Calculated properties

crystal; space group; case; functional; remark; result
fluorinated wurtzite ZnO(10-10), with 11.9 F per nm²; -; reaction ZnI* + F* + HI(g) → ZnI2* + HF(g) at a top Zn atom (originally bonded to 4 F and 1 O), 1.34 nm² cell; r²SCAN+rVV10; "not checked against measurements; a state may be metastable; the surface is metastable, as it has a lower form"; reaction energy of the ligand's uptake -0.83 eV
gaseous CF3CHFCF3; -; name: 1,1,1,2,3,3,3-heptafluoropropane; ωB97X-D3(BJ); -; zero-point vibrational energy 1.377 eV
cristobalite-like GeSe₂; I-42d, no. 122; Mg(Ge) center; DD-RSH-CAM; -; "nearest-neighbour distance dNN of Mg (neighbour: Se), charge 0 2.44 angstrom; displacement of Mg from the lattice site in charge state 0 1.59 angstrom; nearest-neighbour distance dNN of Mg (neighbour: Se), charge -2 2.53 angstrom; displacement of Mg from the lattice site in charge state -2 0.01 angstrom"
amorphous InGaZnO4 (cooled at 270 K/ps); -; "Zn atom (bonded to 4 O; 3.17 Å from the defect) at an O vacancy (charge 0; the missing O was bonded to 2 In and 2 Zn; nearest metals Zn at 1.7 Å, In at 1.9 Å, In at 2.1 Å, Zn at 2.6 Å and Zn at 3.2 Å)"; r²SCAN; "such values missed their lab check; a learned potential made the glass"; "⁶⁷Zn quadrupolar coupling constant C_Q 32.4 MHz; quadrupolar asymmetry parameter ηQ 0.88"
Y₅Ir₃ intermetallic; P6₃/mcm, no. 193; r2SCAN structure; r²SCAN + spin-orbit coupling; the structure isn't fully relaxed; "product of bulk resistivity and electron mean free path for current along a, with constant mean free path 52.3 ×10⁻¹⁶ Ω m²; product of bulk resistivity and electron mean free path for current along c, with constant mean free path 27.0 ×10⁻¹⁶ Ω m²; ρλ (constant λ, from direction-averaged σ) 39.8 ×10⁻¹⁶ Ω m²"
BH₂F* → BHF* + H* on Rh(211); -; -; rev-vdW-DF2; further bonds break past the saddle; "TS B···H distance (bond cleavage) 1.79 angstrom; magnitude of the TS imaginary frequency with the slab atoms held fixed 311 cm^-1; Q_ads^TS (Bader, net) 0.07 e; zero-point energy contribution to the forward activation barrier -0.06 eV"
product complex for the gas-phase ligand-exchange reaction InCl₃ + Zn(C₂H₅)₂ → In(C₂H₅)Cl₂ + Zn(C₂H₅)Cl; -; singlet; ωB97M-V//ωB97X-D3(BJ); not checked against measurements; relative enthalpy ΔH at 298 K (isolated reactants taken as zero) -172.2 kJ/mol
gaseous MoCl2(OMe); -; name: dichloro(methoxo)molybdenum; ωB97X-D3(BJ); -; "distance from the molybdenum centre to a ligand chlorine atom 2.268 angstrom; Mo–O interatomic distance 1.841 angstrom; bond angle ∠(Cl–Mo–Cl) 123 deg; minimum Cl-Mo-O angle 118 deg; widest angle at molybdenum between Mo–Cl and Mo–O bonds 119 deg"
Sc dopant on the Al sublattice at the (10-10)-plane 180° domain wall in wurtzite AlN; -; the zigzag inversion boundary IDB*, at -2% biaxial strain across the polar axis, charge 0, one defect per 92 Å² of wall; r²SCAN+rVV10; not checked against measurements; "binding energy of the defect to the domain wall, positive for attraction 0.022 eV; magnitude of the defect energy difference between the two domains 0.000 eV"
amorphous Si₂N₂O surface terminated with 1.7 NH₂, 3.4 OH and 3.4 NH groups per nm²; -; reaction O-H* + Si2H6 → O-SiH2(SiH3)* + H2, 1.18 nm² cell; rev-vdW-DF2//r²SCAN+rVV10; "r2SCAN+rVV10 missed its lab check on barriers; its edge-sharing tetrahedra may be unusually reactive; one patch of a glass that a learned potential made; the slab has a lower form"; "ΔE‡ (from the adsorbed state) 1.38 eV; transition-state energy relative to the separated reactants 0.96 eV"
amorphous 1:2:1 indium-gallium-zinc oxide; -; "In atom (neighbours O at 2.10, 2.16, 2.21, 2.22, 2.25 and 2.34 Å; nearest metal Zn at 2.92 Å; 2.89 Å from the defect) at interstitial H (charge 0; as H on metal; nearest metals Zn at 1.7 Å, Ga at 2.5 Å, Ga at 2.8 Å, Ga at 2.9 Å and In at 2.9 Å)"; r²SCAN; "a learned potential made the glass; this method's Ga and In couplings were 30 to 70% too small in two measured radicals; the isotropic part lacks core polarization; this form is never the stable one in HSE06"; "isotropic hyperfine constant A_iso of ¹¹⁵In -27.0 MHz; principal value of A(¹¹⁵In) with the smallest magnitude -25.8 MHz; second-strongest principal hyperfine coupling to the indium-115 nucleus -26.8 MHz; ¹¹⁵In HFCC (largest-magnitude principal component) -28.4 MHz"
WSi2; I4/mmm; (112) surface, C11b structure, 15.7 Å slab, relaxed in the 1×1 cell, cut between atomic planes 0.67 Å apart, with Si outermost on both sides, for the outermost Si atom; r²SCAN; -; "outward relaxation relative to the bulk-terminated position 0.12 angstrom; in-plane displacement from the bulk position 0.42 angstrom; partial charge from Bader analysis -0.15 e; minimum Si-Si distance 2.332 angstrom"
a-Ga-Zn-O (cation ratio Ga:Zn = 1:1); -; "Ga atom (bonded to 4 O; 3.74 Å from the defect) at an O vacancy (charge 0; the missing O was bonded to 2 Ga and 1 Zn; nearest metals Zn at 1.6 Å, Ga at 1.6 Å, Ga at 2.7 Å, Zn at 3.7 Å and Ga at 3.7 Å)"; HSE06 on r²SCAN geometries; "such values missed their lab check; a learned potential made the glass"; ⁷¹Ga NMR quadrupolar coupling parameter C_Q -16.5 MHz
C54 TiSi₂; -; diffusion of the Ta(Ti)-V(Ti) complex, path: the lowest for long-range travel; PBEsol; "a rival form or path lies close; not checked against measurements"; "migration energy Em at ΔV/V0 = -1.5% (hydrostatic) 5.077 eV; migration energy Em at ΔV/V0 = +1.5% (hydrostatic) 4.819 eV; hopping barrier for (001) biaxial strain of -2% 5.140 eV; hopping barrier for (001) biaxial strain of +2% 4.639 eV; Em under [100] uniaxial stress at -1% strain 4.970 eV; Em under [100] uniaxial stress at +1% strain 4.909 eV"
octahedral-to-trigonal-bipyramidal coordination change from singlet [MgF(H₂O)₅]⁺ to singlet [MgF(H₂O)₄]⁺ in water; -; balanced by liquid water; PBE0-D3(BJ)/SMD//B3LYP-D4 with no outer waters; not checked against measurements; standard Gibbs free energy change at 25 °C 6.5 kJ/mol
clean W(110); -; "N atom (in C6H18N3Ti; bonded to 2 C and Ti) of the adsorbed product of the step Ti(NMe2)4 → Ti(NMe2)3* + NMe2*, coverage 0.88 per nm²"; r²SCAN ΔSCF on r²SCAN+rVV10 geometries; "its lab check passed, but had no case like this; the product may have lower forms"; N 1s binding energy (referenced to the Fermi level, calibrated to one measured line) 397.74 eV